Computed values

* BaMn3O6 (barium manganese oxide) (C2/m, No. 12): r2SCAN+U (remark: the magnetic order is undecided) magnetic moment 1.10 μB per atom
* PaRu2Al intermetallic (Fm-3m, No. 225): r²SCAN magnetic moment 0.00 μB per atom
* ordered ZnGe0.9375Si0.0625O3 (R3, No. 146): r2SCANh magnetic moment 0.00 μB per atom
* Cu8Hg3Ge4RuTe8S8 (Imm2, No. 44): r²SCAN magnetic moment 0.00 μB per atom
* Sb2Se2S (R-3m, No. 166): r2SCAN+D4 magnetic moment 0.00 μB per atom
* CaB2C4 (Amm2, No. 38): r2SCAN+rVV10 magnetic moment 0.00 μB per atom
* SmCu3Fe4O12 (samarium copper iron oxide) (Im-3, No. 204): r²SCAN (remark: 4f moments left out) magnetic moment 0.70 μB per atom
* Zr3Pd15Si2 (zirconium palladium silicide) (P4/mmm, No. 123): r²SCAN magnetic moment 0.00 μB per atom
* TaRu3 (Pm-3m): GGA-PBEsol magnetic moment 0.00 μB per atom
* Th3Co2Si3 (thorium cobalt silicide) (Cmcm, No. 63): r²SCAN magnetic moment 0.00 μB per atom
* Ba4As3 (barium arsenide) (I-43d, No. 220): r2SCAN+rVV10 magnetic moment 0.05 μB per atom
* LiMgPtAl intermetallic (F-43m, No. 216): r²SCAN magnetic moment 0.00 μB per atom